Calculated properties

non-crystalline In–Ga–Zn oxide with [In]:[Ga]:[Zn] = 2:1:1, Zn atom (bonded to 4 O; 3.50 Å from the defect) at interstitial H (charge +1; as a hydroxyl; nearest metals In at 2.6 Å, In at 2.8 Å, Ga at 2.8 Å, In at 2.9 Å and Ga at 3.1 Å); r²SCAN (remark: such values missed their lab check; a learned potential made the glass; the sign means little, as η is near 1); quadrupole coupling C_Q of ⁶⁷Zn -20.2 MHz; field-gradient asymmetry η 0.95
organosilica glass (SiCOH) with equimolar CH3 and Si (model composition Si$_{22}$C$_{22}$O$_{33}$H$_{66}$), reaction Si-O + HBr → Si-Br + H-O of one molecule with one Si-O bond, TS, one typical site with d(Si–O) = 1.63 Å and ∠Si–O–Si = 130° before reaction, attacked Si bound to 3 O + 1 C, leaving O to 2 Si; r2SCAN+rVV10 (remark: the glass is a bond-switching model); distance from the attacked Si to the leaving O 1.97 Å; distance from the attacked Si to the molecule's Br 2.57 Å; distance from the molecule's Br to the transferred H 2.19 Å; distance from the leaving O to the transferred H 0.99 Å
reaction of aqueous [Ca(H$_2$O)$_9$]2+ with F- to form [CaF(H$_2$O)$_7$]+ and 2 H$_2$O; PBE0-D3(BJ)/SMD//B3LYP-D4 with no outer waters (remark: the same calculation in ωB97M-V/SMD missed its lab check; the method's mean absolute error on like measurements is 8.8 log units); log10 of the binding constant at 25 °C 15.8
alpha-quartz silicon(IV) oxide (P3$_2$21), O interstitial neighboring Ge at the Si position, defect charge 0, C1 point symmetry; RPBE at r2SCAN's lattice; bond length O-O (at the defect) 1.494 Å
adsorbed BF + adsorbed H → adsorbed HF + adsorbed B over W(110); rev-vdW-DF2 (remark: not checked against measurements); reaction energy (each species adsorbed separately) 2.04 eV
bare (111) face of copper, reaction CHO2* + H2 → HCOOH + H* at a full inhibitor layer of HCOOH (bound by HCOOH → CHO2* + ½ H2; 6.7 per nm²), slab cell with a surface area of 1.48 nm²; RPBE//r2SCAN+rVV10 (remark: r2SCAN+rVV10 missed its lab check on layers' densities and losses); activation barrier (from the adsorbed state) 0.61 eV; transition-state energy (relative to the separated reactants) 0.63 eV; reaction energy (from the separated reactants to the adsorbed products) -0.58 eV; reaction energy (from the separated reactants to the separated products) -0.54 eV; desorption energy of the gaseous product 0.04 eV
(Ca, Hf)-codoped w-AlN with Ca on 8.33% and Hf on 8.33% of cation sites, σ = 0, Al$_{40}$Ca$_4$Hf$_4$N$_{48}$ SQS (one configuration), homogeneous P reversal, wurtzite → h-BN-like → inverted wurtzite; HSE06 on r2SCAN+rVV10 geometries (remark: not checked against measurements); switching barrier 189.0 meV per formula unit
non-crystalline In–Ga–Zn oxide with [In]:[Ga]:[Zn] = 10:1:1, O atom (bonded to 2 In and 1 Ga; 3.06 Å from the defect) at interstitial H (charge -1; as a hydroxyl; nearest metals In at 2.6 Å, Ga at 2.7 Å, In at 2.7 Å, In at 2.7 Å and In at 2.8 Å); HSE06 on r2SCAN geometries (remark: such values missed their lab check; a learned potential made the glass; it may ionize in a larger cell; metals trap two of the electrons, and in HSE06 such forms are almost never as stable as charge +1); quadrupole coupling C_Q of ¹⁷O -3.54 MHz
splitting of RuH(PF$_2$)$_2$* into co-products RuH(PF$_2$)* and PF$_2$* on the (0001) face of ruthenium; harmonic transition-state theory on RPBE//rev-vdW-DF2 (remark: an earlier saddle may be higher); log10 of the forward rate constant in s⁻¹ (200 °C) 7.8; log10 of the forward rate constant in s⁻¹ (300 °C) 8.6; log10 of the forward rate constant in s⁻¹ (400 °C) 9.1; log10 of the backward rate constant in s⁻¹ (300 °C, per site at unit coverages) 8.0
aqueous half-reaction [Co(NH3)(H2O)5]³⁺ + e⁻ ⇌ [Co(NH3)(H2O)5]²⁺; ωB97M-V/C-PCM//B3LYP-D4 with no outer waters and a literature proton hydration energy (remark: the same calculation in ωB97M-V/SMD missed its lab check); standard reduction potential vs SHE 3.12 V
antiparallel bilayer of GaS on H-MoTe2 with its upper layer shifted 1/6 of the cell's long diagonal from AbA AccA stacking, sites lettered from the bottom, anions in capitals, strained to a common lattice, AbA BaaB is at 1/3; r2SCAN+rVV10 (remark: not checked against measurements); energy relative to AbA BaaB stacking 44.06 meV per unit cell; interlayer spacing between the facing atomic planes 3.758 Å; electrostatic potential step (vacuum above minus below) 26.4 mV
bond scission in a free SeH(SH) molecule to form SeH and SH; CCSD(T)//ωB97X-D3(BJ) (remark: not checked against measurements); bond dissociation energy at 0 K 2.29 eV